Task: estimate the DFT-LDA result for tetragonal BeAg2SiSe4 [I-4, #82].
Answer: electron effective mass 0.13 mₑ

Task: estimate the MS2 result for tetragonal AcAgOTe [P4/nmm, #129].
Answer: electron effective mass 0.19 mₑ

Q: What does MS0 give for trigonal KLiBe2P2 [P-3m1, #164]?
A: The electron effective mass is 0.57 mₑ.

Q: What does SOGGA give for rhombohedral NaTlO2 [R3m, #160]?
A: The electron effective mass is 0.23 mₑ.

Task: estimate the r2SCAN meta-GGA result for cubic YPdP [F-43m, #216] (remark: doubtful).
Answer: electron effective mass 0.52 mₑ

Q: What does SCAN give for tetragonal CdZn2S3 [I-4m2, #119] (+2.25% biaxial strain in the (001) plane, other dimensions held)?
A: The electron effective mass is 0.17 mₑ.

Q: What does r2SCAN meta-GGA give for trigonal GaAl2As3 [P31m, #157]?
A: The electron effective mass is 0.13 mₑ.

Task: estimate the GGA-PBEsol result for triclinic Li6Br2I3Cl [P1, #1].
Answer: electron effective mass 0.38 mₑ

Task: estimate the SCAN result for monoclinic GeSnS3Se [Pm, #6] (remark: doubtful).
Answer: electron effective mass 0.52 mₑ

Q: What does GGA-PBEsol give for ScLiO2 [P63/mmc]?
A: The electron effective mass is 0.56 mₑ.

Task: estimate the GGA-PBEsol result for rhombohedral Mg3Zn4S7 [R3m, #160].
Answer: electron effective mass 0.20 mₑ

Task: estimate the TASK result for monoclinic Sr2YAgSe4 [P2/m, #10].
Answer: electron effective mass 0.49 mₑ